Calculated properties

At the HISS level, fluorine substituting for oxygen in amorphous gallium zinc oxide with Ga:Zn = 2:1 (on a threefold O site with Ga (1.82, 1.95 Å) and Zn (1.98 Å) neighbors in the defect-free host, Fermi energy at the conduction band edge, with respect to ½F2 and ½O2) (remark: a learned potential made the glass; not checked against measurements; one site in one model; includes a lasting rearrangement of the glass) shows a formation energy at charge -1 of -0.06 eV.
According to optB88-vdW//rev-vdW-DF2, adsorbed Ru(CH2CHCHCH2) on Ru(10-15) with preadsorbed O at 8.9 atoms/nm² (periodic surface cell of 1.35 square nanometres) (remark: the same calculation in rev-vdW-DF2 missed its lab check on clean surfaces; the layer rearranges into a higher form than its reference, and a lower one may exist; the search may have missed a lower arrangement of the layer) has a formation energy, ΔE_form, using solid Ru, CH4 gas and H2 gas as references of 3.42 eV.
According to RPBE//rev-vdW-DF2, SiH3SiH2SiH2 on CoSi2(111) with Si termination and an Cl precoverage of 9.0 per nm² (periodic surface cell of 1.12 square nanometres) (remark: the same calculation in rev-vdW-DF2 missed its lab check on clean surfaces; the surface itself rearranges; the layer rearranges into a higher form than its reference, and a lower one may exist; may include a further rebuilding of the surface) has an energy of formation from SiH4(g) and H2(g) of 2.17 eV.
At the r²SCAN+rVV10//rev-vdW-DF2 level, Al(Me-amd)Cl adsorbed on Al-terminated Ni2Al3(10-11) (Me-amd: N,N'-dimethylacetamidinate) (remark: the same calculation in rev-vdW-DF2 missed its lab check) shows a ΔEf (vs. Al(s), CH4(g), NH3(g), HCl(g), H2(g)) of 0.37 eV.
At the RPBE//rev-vdW-DF2 level, atomic H adsorbed on Si-terminated IrSi(011) (axes b < a < c) precovered with 4.4 PF3 per nm² (1.57 nm² cell) (remark: the same calculation in rev-vdW-DF2 missed its lab check on clean surfaces) shows a reaction energy of formation from gaseous H2 of -0.18 eV and a ΔE_ads relative to the clean surface (positive = weaker adsorption) of 0.06 eV.
According to rev-vdW-DF2, adsorbed COOH on Mo(110) with preadsorbed I at 5.3 atoms/nm² (periodic surface cell of 1.12 square nanometres) (remark: this method missed its lab check on clean surfaces) has a reaction energy to form it from the gases H2O, CH4 and H2 of 1.18 eV and a ΔE_ads relative to the clean surface (positive = weaker adsorption) of 0.62 eV.
According to HSE06, an H interstitial near where pseudomorphic Al0.5Ga0.5N meets the (0001) face of GaN (5.1 Å into the GaN from interface 2, the N face, (000-1), of GaN against Al0.5Ga0.5N, bonded to 1 N at charge +1, bonded to 3 Ga at charge -1, Fermi level at the VBM of GaN, against H2 molecules) (remark: one site in one model; its depth differs with its charge; not checked against measurements) has a formation energy of the defect with charge q = +1 of -0.82 eV.
At the HSE06 level, substitutional As on the Ga site near the interface of HfO2 on GaAs(110) (1.1 Å into the GaAs from interface 2, the lower (110) face of GaAs against HfO2, at a site bonded to 3 As + 1 O, Fermi level at the VBM of GaAs, against grey As and α-Ga) (remark: one site in one model; includes a wider rearrangement of the stack; not converged with the cell's size; a hybrid's energy for a metal is a doubtful reference; not checked against measurements) shows a formation energy of the defect with charge q = -1 of 3.39 eV.
According to optB88-vdW//rev-vdW-DF2, CH3C(C)(CH2)NH2 on the (111) surface of platinum (remark: the same calculation in rev-vdW-DF2 missed its lab check) has a reaction energy to form it from the gases CH4, NH3 and H2 of 3.28 eV.
At the r²SCAN+rVV10//rev-vdW-DF2 level, Hf(NH2)Cp2Cl2 adsorbed on Hf/N-terminated HfN(100) (remark: the same calculation in rev-vdW-DF2 missed its lab check; an adsorbate's ring lies on the surface, and has nearly left its metal) shows a ΔEf (vs. Hf(s), CH4(g), HCl(g), NH3(g), H2(g)) of 3.21 eV.
According to rev-vdW-DF2, atomic Al adsorbed on Al/Ni-terminated NiAl(110) precovered with 5.3 Al(CH3) per nm² (periodic surface cell of 0.94 square nanometres) (remark: this method missed its lab check on clean surfaces) has an E_form relative to bulk Al of 0.07 eV and a ΔE_ads relative to the clean surface (positive = weaker adsorption) of -0.11 eV.
At the r²SCAN+rVV10//rev-vdW-DF2 level, AlH on Al/Cu-terminated η2-CuAl(001) (axis setting b < c < a) (remark: the same calculation in rev-vdW-DF2 missed its lab check) shows a formation energy using bulk aluminum and the gas-phase H2 molecule as references of -0.11 eV.
At the HISS level, interstitial O near the interface of SiO2 on 4H-SiC(11-20) (1.0 Å into the amorphous SiO2 from interface 2, bonded to 2 Si at charge +2, bonded to 2 Si at charge -2, Fermi level at the VBM of 4H-SiC, against O2 molecules) (remark: one site in one model; includes a wider rearrangement of the stack; the defect moves or rebonds away from this site; its depth differs with its charge; not checked against measurements) shows a formation energy of the defect with charge q = +2 of -5.55 eV and a formation energy of the defect with charge q = +1 of -3.30 eV.
According to rev-vdW-DF2, single-atom N adsorbate on the mixed Al+Ru termination of RuAl(110) (remark: this method missed its lab check) has an energy of formation from NH3(g) and H2(g) of -0.07 eV.
At the HSE06 level, interstitial H near the interface of nitrided SiO2 on Si0.75Ge0.25(110) strained to Si (9.5 Å into the Si0.75Ge0.25 from interface 1, bonded to 2 Si at charge +1, bonded to 1 Si at charge -1, Fermi level at the VBM of Si0.75Ge0.25, against H2 molecules) (remark: one site in one model; not checked against measurements) shows a formation energy of the defect with charge q = +1 of 1.05 eV, a formation energy of the defect with charge q = 0 of 1.77 eV and a formation energy of the defect with charge q = -1 of 2.05 eV.
At the RPBE//rev-vdW-DF2 level, SiHBr2 adsorbed on W(110) (remark: the same calculation in rev-vdW-DF2 missed its lab check; some starts fell apart, so it may be short-lived) shows a reaction energy to form it from the gases HBr, SiH4 and H2 of -2.99 eV.
According to r²SCAN+rVV10//rev-vdW-DF2, Al(N(CH3)2)(MeCp) adsorbed on Al-terminated D023-ZrAl3(110) (remark: the same calculation in rev-vdW-DF2 missed its lab check) has a formation energy (reference phases: Al(s), CH4(g), NH3(g), H2(g)) of 6.69 eV.
At the HISS level, interstitial O near the a-La2O3/a-SiO2 interface (3.2 Å into the amorphous La2O3 layer from interface #1, charge-+2 geometry bonded to 4 La + 1 O, charge--2 geometry bonded to 4 La, EF at a-La2O3 VBM, against the O2 molecule) (remark: one site in one model; includes a wider rearrangement of the stack; the defect moves or rebonds away from this site; not converged with the cell's size; not checked against measurements) shows a formation energy of the defect with charge q = +2 of -4.10 eV, a formation energy of the defect with charge q = +1 of -1.46 eV and a formation energy of the defect with charge q = 0 of 0.02 eV.
According to rev-vdW-DF2, SiHCl2 on TaSi2(10-12) with Si termination and an Br precoverage of 7.9 per nm² (periodic surface cell of 1.53 square nanometres) (remark: this method missed its lab check on clean surfaces; the surface itself rearranges; the layer rearranges into a higher form than its reference, and a lower one may exist; the layer has a lower arrangement that the search missed; may include a further rebuilding of the surface) has a reaction energy to form it from the gases HCl, SiH4 and H2 of -1.15 eV.
According to HSE06, indium on the hafnium site near the interface of a-HfO2 on a-In3GaZn2O8 (0.0 Å into the amorphous In3GaZn2O8 from interface 1, at a site bonded to 6 O, Fermi level at the VBM of amorphous In3GaZn2O8, against tetragonal In and hcp Hf) (remark: one site in one model; a hybrid's energy for a metal is a doubtful reference; not checked against measurements) has a formation energy of the defect with charge q = +1 of 5.99 eV, a formation energy of the defect with charge q = 0 of 7.58 eV and a formation energy of the defect with charge q = -1 of 8.33 eV.
According to r²SCAN+rVV10//rev-vdW-DF2, HCO adsorbed on Ir(111) precovered with 1.2 (EtCp) per nm² (1.61 nm² cell) (remark: the same calculation in rev-vdW-DF2 missed its lab check on clean surfaces) has a reaction energy to form it from the gases CH4, H2O and H2 of 1.27 eV.
At the HSE06 level, gallium on the arsenic site near the Al2O3/GaAs(001) interface (As-terminated GaAs) (3.4 Å into the GaAs from interface 2, the lower As-terminated (001) face of GaAs against Al2O3, at a site bonded to 4 Ga, Fermi level at the VBM of GaAs, against α-Ga and grey As) (remark: one site in one model; not converged with the cell's size; a hybrid's energy for a metal is a doubtful reference; not checked against measurements) shows a formation energy of the defect with charge q = 0 of 2.03 eV.
At the optB88-vdW//rev-vdW-DF2 level, AlH(CH3) on the Al/Sc-terminated (111) surface of Al3Sc at an initial N(CH3)2 coverage of 4.3 nm⁻² (periodic surface cell of 1.16 square nanometres) (remark: the same calculation in rev-vdW-DF2 missed its lab check on clean surfaces; the layer rearranges into a higher form than its reference, and a lower one may exist) shows a formation energy using bulk aluminum and the gas-phase CH4 molecule as references of -0.69 eV.
At the HSE06 level, O_i in a-In-Ga-Zn-O (In:Ga:Zn = 3:2:1) (at a site where it rests at charge 0 as a peroxide ion, with O bonded to Ga at 1.89 Å, Ga at 2.06 Å, and O bonded to Ga at 2.08 Å, In at 2.15 Å, In at 2.34 Å, Fermi level at the conduction band minimum, against ½O2) (remark: a learned potential made the glass; not checked against measurements, and a related check on crystals missed; one site in one model) shows a formation energy at charge -2 of -0.86 eV.